DFT results

Compound  Space group  System  Method  Remark  Work function [eV]  lab value
WPCl  -  neutral W-on-P antisite in a sheet, 36-atom cell  GGA-PBEsol  doubtful  5.4  -
(010) Sn₅Sb surface  Cm  6.0 Å film  GGA-PBE  -  4.1  -
(110) CsCl-type CoBe surface  -  3.6 Å film  rSCAN  -  4.9  -
(010) TiHfSi₄ surface  Amm2  3.6 Å film  GGA-PBE  -  4.5  -
(001) PdRuSi₂ surface  P2₁  9.4 Å film  HSE06 hybrid DFT  -  5.0  -
(112̄0) AlNbTiC surface  P3̄m1  4.6 Å film  GGA-PBEsol  -  3.8  -
(110) NbP surface  I4₁md  3.5 Å film  WC  -  4.3  -
TaB  -  (001)-oriented film, about 8 Å thick, with W for the outermost Ta  BLYP  -  3.9  -
(101̄0) Ta₂ZrC₃ surface  P3̄m1  11.0 Å film  GGA-PBEsol  -  4.5  -
hcp Sr  P63/mmc  (10-10) surface, 3.6 Å film  GGA-PBE  -  2.6  Sr (Fm-3m): work function = 2.74 eV (approximate, photoelectric threshold)
VSi₂  -  (0001)-oriented film, about 8 Å thick, with Ta for the outermost V  revPBE  -  3.7  -
(001) Mg₄Sb₂O surface  I4/mmm  7.2 Å film  HSEsol  doubtful  4.6  -
(112̄0) Ni₂AsSb surface  P6̄m2  9.4 Å film  r2SCAN meta-GGA  -  4.8  -
PdPb2  I4/mcm  (101) surface, 4.4 Å film  r2SCAN meta-GGA  -  4.1  -
ZrSnS2Se2  Pm  sheet, 1 layer  DFT-LDA  doubtful  6.0  -
WHfC  -  (112̄0)-oriented film, about 8 Å thick  vdW-DF-cx  -  3.7  -
(010) MoWGeSi₃ surface  Amm2  9.1 Å film  GGA-PBEsol  -  4.4  -
Ti2VCN2  P3m1  (11-20) surface, 8.9 Å film  GGA-PBEsol  -  3.6  -
(010) ZrWSi₂ surface  Pmc2₁  14.9 Å film  GGA-PBEsol  -  3.5  -
(100) Cd₂SSe surface  P4/nmm  6.0 Å film  DFT-LDA  -  5.3  -
GaLi₂PTe  -  (110)-oriented film, about 10 Å thick (on the ordered crystal's own axes), with Ag for the outermost Li  revPBE  -  4.6  -
NiAsP  Pca21  (010) surface, 16.7 Å film  DFT-LDA  -  4.8  -
ZnTe  -  (110)-oriented film, about 9 Å thick, with O for the outermost Te  GGA-PBE  -  5.3  -
MoWSi₄  -  (010)-oriented film, about 8 Å thick ({001} on the underlying tetragonal axes), with Al for the outermost Si  revPBE+SOC  -  3.2  -
(112̄0) Al₄CuRu surface  R3̄m  8.1 Å film  r2SCAN meta-GGA  -  4.5  -
Pd  -  (111) film, about 13 Å thick, with Ru for the outermost Pd  GGA-PBE  -  5.3  -
AlFe2Si  Fm-3m  (110) surface, 3.9 Å film  GGA-PBEsol  doubtful  4.9  -
Fe₃C  -  (100)-oriented film, about 8 Å thick, with Os for the outermost Fe  revPBE  -  4.7  -
TiPdSi2  Pmc21  (010) surface, 9.5 Å film  MS2  -  4.7  -
AgCa  -  (001)-oriented film, about 14 Å thick, with Zn for the outermost Ag  GGA-PBEsol  -  3.1  -
(100) D022 NbNi₃ surface  -  3.6 Å film  GGA-PBE  -  4.5  -
(0001) t-Te surface  -  9.9 Å film  GGA-PBE  -  4.5  Te (A8, P3121): work function = 4.76 eV (photoelectric)